| Formula | System | Theory | Largest local spin magnetic moment μ_spin [μ_B] |
|---|---|---|---|
| CrSiTe₃ | two-dimensional (2D) nanosheet | PBE | 3.167 |